Computed values

## ferroelectric Pca2_1 HfO₂(111) film sandwiched between Ru(0001) electrodes under short-circuit conditions, 6 cation planes thick, hcp Ru strained to fit the film, abrupt single-domain model, polarization counted from cubic fluorite, with 1/2 H added for each outermost cation at its top interface, at the top electrode
RPBE on r2SCAN+rVV10 geometries results
remark: the same calculation in r2SCAN+rVV10 missed its lab check; includes any change in the interface's bonding
switching-induced shift of the electron injection barrier (P away from minus toward the electrode): 0.03 eV

## ferroelectric Pca2_1 Hf₀.₅Zr₀.₅O₂(001) film sandwiched between W(110) electrodes under short-circuit conditions, 8 cation planes thick, ordered alloy, bcc W strained to fit the film, abrupt single-domain model, polarization counted from cubic fluorite, with 1/6 O removed for each outermost cation at its top interface, at the top electrode
r2SCAN+rVV10 results
remark: this method missed its lab check; includes any change in the interface's bonding
switching-induced shift of the electron injection barrier (P away from minus toward the electrode): -0.38 eV
effective screening length λ: -0.028 Å

## short-circuited metal-insulator-metal stack (metal: W(110), insulator: wurtzite ZnO(0001)), 8 cation planes thick, bcc W strained to fit the film, single domain
RPBE on r2SCAN+rVV10 geometries results
remark: the same calculation in r2SCAN+rVV10 missed its lab check; an interface reacted; sensitive to the k-mesh; a band edge is near the Fermi level in r2SCAN+rVV10, so carriers may spill into the film; includes any change in the interface's bonding
switching-induced shift of the electron injection barrier (P away from minus toward the electrode): -0.16 eV

## short-circuited metal-insulator-metal stack (metal: Mo(110), insulator: wurtzite Al₀.₆₇Sc₀.₃₃N(0001)), 8 cation planes thick, ordered alloy with zigzag chains of the rarer cation, bcc Mo strained to fit the film, single domain, with 1/3 O added for each outermost cation at its top interface, at the top electrode
r2SCAN+rVV10 results
remark: this method missed its lab check; an interface reacted; includes any change in the interface's bonding
switching-induced shift of the electron injection barrier (P away from minus toward the electrode): 0.15 eV
effective screening length λ: 0.006 Å

## ferroelectric Pca2_1 Hf₀.₅Zr₀.₅O₂(001) film sandwiched between Ag(110) electrodes under short-circuit conditions, 8 cation planes thick, ordered alloy, fcc Ag strained to fit the film, abrupt single-domain model, polarization counted from cubic fluorite
PBEsol on r2SCAN+rVV10 geometries results
remark: the same calculation in r2SCAN+rVV10 missed its lab check; the electrode is strained by up to 6.8%; an electrode reconstructed; includes any change in the interface's bonding
switching-induced shift of the electron injection barrier (P away from minus toward the electrode): 0.49 eV

## shorted thin-film capacitor of wurtzite-structured AlN(0001) with Ti-terminated TiN(111) as top and bottom electrodes, 8 cation planes thick, rock-salt TiN strained to fit the film, abrupt single-domain model, with 1/3 N added for each outermost cation at its top interface, at the top electrode
PBEsol with a finer k-mesh on r2SCAN+rVV10 geometries results
remark: the same calculation in r2SCAN+rVV10 missed its lab check; includes any change in the interface's bonding
switching-induced shift of the electron injection barrier (P away from minus toward the electrode): -0.09 eV

## short-circuited Cu(001)/PbZr₀.₅Ti₀.₅O₃(001)/Cu(001) capacitor with a tetragonal P4mm film, 16 cation planes thick, ending in (Zr,Ti)O2 below and PbO above, ordered alloy, fcc Cu strained to fit the film, single domain, at the bottom electrode
LDA on r2SCAN+rVV10 geometries results
remark: the same calculation in r2SCAN+rVV10 missed its lab check; an interface reacted; a band edge may be pinned at the Fermi level; includes any change in the interface's bonding
switching-induced shift of the electron injection barrier (P away from minus toward the electrode): 1.03 eV

## short-circuited Pt(111)/Hf₀.₅Zr₀.₅O₂(111)/Pt(111) capacitor with the film in the ferroelectric Pca2_1 phase, 6 cation planes thick, ordered alloy, fcc Pt strained to fit the film, abrupt single-domain model, polarization counted from cubic fluorite, with Si in place of all the outermost cations at its top interface, at the top electrode
PBEsol with a finer k-mesh on r2SCAN+rVV10 geometries results
remark: the same calculation in r2SCAN+rVV10 missed its lab check; an electrode reconstructed; rough, as the potential in the film isn't linear; includes any change in the interface's bonding
switching-induced shift of the electron injection barrier (P away from minus toward the electrode): 1.62 eV